[MACE-MPA-0 (machine-learned potential)] YSc2In2N5 in R-3m: single-crystal elastic constant C44 = 82.28 GPa, Poisson's ratio from the Hill-averaged bulk and shear moduli = 0.253, longitudinal sound velocity v_l (polycrystalline) = 6.739 km/s, polycrystalline transverse sound velocity = 3.876 km/s, Θ_D (elastic) = 548.9 K
[PET-OMat-S (machine-learned potential)] ordered Ge0.1Si0.9 in I-4: single-crystal elastic constant C44 = 70.99 GPa, Poisson's ratio from the Hill-averaged bulk and shear moduli = 0.216, empirically estimated Vickers hardness = 8.925 GPa, longitudinal sound velocity v_l (polycrystalline) = 7.908 km/s, polycrystalline transverse sound velocity = 4.758 km/s, Θ_D (elastic) = 570.6 K
[PET-OMAD-S (machine-learned potential)] Cd4CCl4 in I4/mmm: single-crystal elastic constant C44 = 29.31 GPa, Poisson's ratio from the Hill-averaged bulk and shear moduli = 0.406
[SevenNet-l3i5 (machine-learned potential)] LaMn3Si2 in P6/mmm: single-crystal elastic constant C44 = 64.20 GPa, Poisson's ratio from the Hill-averaged bulk and shear moduli = 0.324, longitudinal sound velocity v_l (polycrystalline) = 5.017 km/s, polycrystalline transverse sound velocity = 2.559 km/s, Θ_D (elastic) = 337.2 K
[MACE-MPA-0+D3(BJ) (machine-learned potential)] HfSSe in P3m1: single-crystal elastic constant C44 = 10.00 GPa
[DFT-LDA] La3Sn in Pm-3m: single-crystal elastic constant C44 = 33.69 GPa, Poisson's ratio from the Hill-averaged bulk and shear moduli = 0.280, longitudinal sound velocity v_l (polycrystalline) = 3.422 km/s, polycrystalline transverse sound velocity = 1.893 km/s, Θ_D (elastic) = 201.5 K
[MACE-MPA-0 (machine-learned potential)] PrPd2Sb2 in I4/mmm: single-crystal elastic constant C44 = 20.54 GPa, Poisson's ratio from the Hill-averaged bulk and shear moduli = 0.372, longitudinal sound velocity v_l (polycrystalline) = 3.575 km/s, polycrystalline transverse sound velocity = 1.615 km/s, Θ_D (elastic) = 190.6 K
[PET-OMat-S (machine-learned potential)] AuCuSbBi in P3m1: single-crystal elastic constant C44 = 18.61 GPa, Poisson's ratio from the Hill-averaged bulk and shear moduli = 0.397, longitudinal sound velocity v_l (polycrystalline) = 3.006 km/s, polycrystalline transverse sound velocity = 1.245 km/s, Θ_D (elastic) = 147.2 K